[HISS] Au3Ag6In2, (001)-oriented film, film thickness ~10 Å, plane indexed on the ordered lattice: theoretical bandgap energy = 0.00 eV
[HSE06 hybrid DFT] Pd3In (Pmmn, no. 59): theoretical bandgap energy = 0.00 eV
[r2SCAN meta-GGA] HfPtGe (Pnma), (001) surface, 19.1 Å film: theoretical bandgap energy = 0.00 eV
[r²SCAN+SOC] Ti3Rh2Pd (P4/mmm), (110) surface, 4.1 Å film: theoretical bandgap energy = 0.00 eV
[HISS+SOC] Ga3AlPSb3 (P3m1, no. 156), (11-20) surface plane, slab thickness = 10.5 Å: theoretical bandgap energy = 1.37 eV
[r2SCAN meta-GGA] NiAs-type aluminium phosphide, (11-20) surface plane, slab thickness = 8.9 Å: theoretical bandgap energy = 0.00 eV [experiment: bulk AlP (phase not stated): band gap 2.45 eV (approximate)]
[WC] Ta4Co5 (I4/mmm, no. 139): theoretical bandgap energy = 0.00 eV
[HSE06 hybrid DFT] Zr3Ir2PdAl3 (P-62m): theoretical bandgap energy = 0.00 eV
[HSE06 hybrid DFT] Sc4Pt2AuAg (R-3m, no. 166): theoretical bandgap energy = 0.00 eV
[OFR2] Ti5Te4 (I4/m): theoretical bandgap energy = 0.00 eV
[HSE06 hybrid DFT] FePd6Au5 (Cmmm, no. 65), (010) surface plane, slab thickness = 6.0 Å: theoretical bandgap energy = 0.00 eV
[HSE06 hybrid DFT] Cu3Au-type PtNi3, (311) surface plane, slab thickness = 6.5 Å: theoretical bandgap energy = 0.00 eV
[HISS+SOC] LiZrRhPb (F-43m, no. 216), (110) surface plane, slab thickness = 9.2 Å: theoretical bandgap energy = 0.26 eV
[HSE06 hybrid DFT] Pd3Se2 (Cmcm, no. 63), (100) surface plane, slab thickness = 7.1 Å: theoretical bandgap energy = 0.00 eV
[r2SCAN meta-GGA] Sn4Sb2Te5Se3 (P1): theoretical bandgap energy = 0.00 eV
[HSE06 hybrid DFT] Co6Zn2CdSi3 (Cmmm, no. 65): theoretical bandgap energy = 0.00 eV